Calculated properties

formula; symmetry; functional; remark; ΔH_mix relative to WO3 (P6/mmm) and MoO3 (P6/mmm) [meV atom⁻¹]
MoW2O9; Cmmm, No. 65; MACE-MPA-0 (machine-learned potential); doubtful: the cell and its end members may not have kept one structure; -1.746
Mo2WO9; Cmmm, No. 65; PET-OMat-S (machine-learned potential); doubtful: the cell and its end members may not have kept one structure; 2.934